Computed values

crystal & system & functional & remark & relaxation volume in charge state +1 with the Fermi level at the valence band maximum [Å^3] & V_rel (q = +1, E_F = CBM) [Å^3] & min. slope of formation energy vs. (001) biaxial tensile strain across orientational variants of the defect, q = +1, E_F = VBM [meV/%] & maximum dE_f/dε over defect orientations for biaxial tensile strain in the (001) plane, q = +1, E_F at the VBM [meV/%] & dE_f/dε for uniaxial stress ∥ [110] (ε > 0 in tension, q = +1, E_F = E_VBM, min. over orientations) [meV/%] & maximum strain derivative of the defect formation energy over orientations, uniaxial tension along [110], charge state +1, Fermi level at the VBM [meV/%] \\
\hline
bixbyite indium sesquioxide & oxygen-tungsten pair (O_i–W_In), charge-state-specific ground-state geometry & r2SCAN meta-GGA & not checked against measurements & 1.6 & 7.0 & -41 & -4 & -38 & 36 \\